At the r²SCAN level, Se-substituted AlN (P63mc, N-site dopant fraction 1.39%, dopant density 6.7×10²⁰ cm⁻³) (periodic array of neutral dopants, at the undoped r2SCAN lattice, site symmetry m) (remark: not checked against measurements) shows an avg. NN bond length at the Se atom of 2.311 angstrom, a shortest distance from Se to an atom in its first coordination shell of 2.280 angstrom, a maximum nearest-neighbor (NN) distance d<sub>max</sub> of Se of 2.357 angstrom, a displacement of the Se atom from its ideal lattice site of 0.11 angstrom, a mag. moment/dopant of 1 Bohr magnetons and an average nearest-neighbor distance of the replaced atom in the undoped crystal of 1.891 angstrom. According to r²SCAN, AlSb (F-43m) with Se replacing 3.12% of the Sb atoms (5.4×10²⁰ cm⁻³) (neutral impurity centers of point symmetry -43m, periodically repeated, lattice vectors from the r2SCAN+rVV10 pristine crystal) (remark: not checked against measurements) has an avg. NN bond length at the Se atom of 2.610 angstrom, a displacement of the Se atom from its ideal lattice site of 0.00 angstrom and an average nearest-neighbor distance of the replaced atom in the undoped crystal of 2.667 angstrom.